HSE06+D3(BJ) predicts that a sheet of VPdTe4 (space group Cm) (2 layers) has a total magnetic moment per atom of 0.17 Bohr magnetons per atom.

r2SCAN gives the (0 1 0) surface of NbRu4CuAl4 (space group Amm2) (4.2 Å thick) a work function Φ of 4.68 eV.

r2SCAN gives a germanium substitutional on oxygen (Ge_O) in zircon ScVO4 (1/24 substitution) a cell spin magnetic moment of 1.999 μB.

PBEsol gives FeZn2 (space group I41/amd) a second-order elastic constant C13 of 124.8 GPa, a second-order elastic constant C33 of 160.2 GPa, a second-order elastic constant C44 of 92.10 GPa, a largest local spin magnetic moment μ_spin of 2.254 μB, a ν_VRH of 0.334 and a speed of sound (longitudinal, polycrystalline) of 4.907 km s⁻¹.

HSE06 gives the (1 0 0) surface of Ca2Pt2Sn (space group Immm) (8.9 Å thick) (remark: doubtful: it includes the strain energy of another functional's geometry) a specific surface energy of 1.00 J m-2.

r2SCAN predicts that a molybdenum substitutional on titanium (Mo_Ti) (site 1 of 2) in Ti3C2O (space group C2/m) (1/18 substitution) has a substitutional energy of 2.25 eV.

r2SCAN predicts that a silicon substitutional on arsenic (Si_As) in ordered Ba0.5Ca0.5As (space group P-6m2) (1/16 substitution) has a lattice constant a of 4.776 Å, a length of lattice vector c of 6.426 Å, a mean distance between the dopant and the closest atom of 2.400 Å and a relative change in volume per atom of 0.356 %.

BEEF-vdW gives the (0 1 0) surface of SrAgCrTe3 (space group P21/m) (8.4 Å thick) a total magnetic moment per atom of 0.50 Bohr magnetons per atom.

optB88-vdW gives a neutral aluminum antisite on the gold site (Al_Au) (5-fold site) in La2IrAu3Al4 (space group P-4m2) (periodic cell with 30 atoms) a near-Fermi-level density of states (DOS, window half-width ≈ 0.4 eV) of 0.566 states/eV per atom.

LDA predicts that the (11-20) surface of Ba2IrNiZn6 (space group R-3m) (9.9 Å thick) has a work function Φ of 2.67 eV.

r2SCAN+rVV10+SOC predicts that HfPdSi2 (space group Pmc21) has a near-Fermi-level density of states (DOS, window half-width ≈ 0.2 eV) of 0.466 states/eV per atom.

WC+SOC predicts that a slab cut parallel to the (10-10) plane of Hf2AlB6 (~9 Å thick ({11-20} of the parent hexagonal lattice), outermost Hf replaced by Nb) has a work function Φ of 4.83 eV.

HSE06 gives SrGa2S4 (space group Cccm) a lattice constant a of 6.035 Å, a unit-cell edge length b of 10.53 Å and a length of lattice vector c of 10.58 Å.

vdW-DF-cx predicts that Ti3VMn4 (space group P4/mmm) has a near-Fermi-level density of states (DOS, window half-width ≈ 0.4 eV) of 1.023 states/eV per atom.

HSE06 gives Ca6Sc2N2BiSb3 (space group C2) a calculated energy band gap of 0.41 eV.

HSE06 predicts that SrScAgSeTe2 (space group Cmcm) has a lattice constant a of 4.293 Å, a unit-cell edge length b of 14.31 Å, a length of lattice vector c of 10.68 Å, a crystallographic density Dx of 5.820 g/cm^3, a mean distance to the closest neighbouring atom of 2.796 Å and a min. internuclear distance of 2.621 Å.

PBEsol predicts that a slab cut parallel to the (110) plane of Sc4RhGa3 (thickness of about 9 Å, with substitution of the outermost Ga by In) has a calculated energy band gap of 0.00 eV.

PBEsol predicts that the (11-20) surface of CaYTeSe (space group R3m) (8.4 Å thick) has a work function Φ of 2.95 eV.

r2SCAN gives a neutral Zn-on-Mn antisite in MnAuZn2 (space group I-4m2) (32-atom cell) a near-Fermi-level density of states (DOS, window half-width ≈ 0.4 eV) of 0.335 states/eV per atom, a spin polarization near EF of -21.45 %, a cell spin magnetic moment of 27.95 μB and a largest local spin magnetic moment μ_spin of 4.107 μB.

HSE06 gives the (10-10) surface of Ti2Cu3Al (space group P63/mmc) (12.8 Å thick) a work function Φ of 3.82 eV.

r2SCAN gives V2Ir9Zn (space group P4/mmm) a near-Fermi-level density of states (DOS, window half-width ≈ 0.4 eV) of 0.738 states/eV per atom.

PBEsol gives Mn2SbVO6 (space group P21/c) (remark: not the ground state) a near-Fermi-level density of states (DOS, window half-width ≈ 0.4 eV) of 0.365 states/eV per atom, a spin polarization near EF of 81.19 %, a GH of 72.58 GPa, a Hill Young's modulus EH of 192.8 GPa, a largest local spin magnetic moment μ_spin of 4.191 μB and a ν_VRH of 0.328.

r2SCAN+D3(BJ) gives a boron substitutional on carbon (B_C) (site 1 of 4) in AgC6F5 (space group Cmcm) (B doping level: 8.33%) a largest local spin magnetic moment μ_spin of 0.137 μB.

r2SCAN predicts that SrMgPtGa2 (space group Imm2) has a lattice constant a of 4.372 Å, a unit-cell edge length b of 4.400 Å, a length of lattice vector c of 11.10 Å, a crystallographic density Dx of 6.941 g/cm^3, a mean distance to the closest neighbouring atom of 2.705 Å and a min. internuclear distance of 2.488 Å.

optPBE-vdW predicts that Co4Ni2Zn2C (space group P4/mmm) has a total magnetic moment per atom of 0.42 Bohr magnetons per atom.

HSE03 gives ordered Mg0.5Cd0.5Te (space group Cm) a calculated energy band gap of 2.13 eV.

LDA predicts that the (0 1 0) surface of Pd2Au3In8 (space group Cmmm) (13.0 Å thick) has a calculated energy band gap of 0.00 eV.

PBEsol gives Au6AgSn (space group P-6m2) a near-Fermi-level density of states (DOS, window half-width ≈ 0.4 eV) of 0.288 states/eV per atom.

r2SCAN+D3(BJ) gives a boron substitutional on sulfur (B_S) in GaS (space group R-3m) (1/14 substitution) a lattice constant a of 3.611 Å, a length of lattice vector c of 22.60 Å and a relative change in volume per atom of -1.308 %.

PBEsol gives a neutral hafnium antisite on the niobium site (Hf_Nb) in Hf2NbAg (space group P4/mmm) (periodic cell with 32 atoms) a near-Fermi-level density of states (DOS, window half-width ≈ 0.4 eV) of 1.017 states/eV per atom.

LDA (VWN) gives a gallium substitutional on aluminum (Ga_Al) in ScZrNi4Al2 (space group P-6m2) (Ga doping level: 25%) a near-Fermi-level density of states (DOS, window half-width ≈ 0.4 eV) of 0.647 states/eV per atom.

r2SCAN gives ordered In0.8Al0.2N (space group I-4m2) a directionally averaged hole effective mass (harmonic mean) of 0.152 m0.